First-principles data

| compound | case | theory | remark | isotropic ⁸⁷Sr hyperfine coupling constant [MHz] | ⁸⁷Sr anisotropic hyperfine coupling b (A∥ = a + 2b) [MHz] |
|---|---|---|---|---|---|
| tetragonal strontium titanate | (V_{O}–V_{Sr}) defect complex, charge +1, spin 1/2, on the O site with 4 Sr and 2 Ti at a mean 2.49 Å, about C1 symmetry, nucleus: Sr with 12 O at 2.64 to 2.96 Å, 2.94 Å from the atom with the most spin | HSE06 | this charge is never the stable one; some of the distortion may be the host's own; the isotropic part lacks core polarization | 2.26 | 0.16 |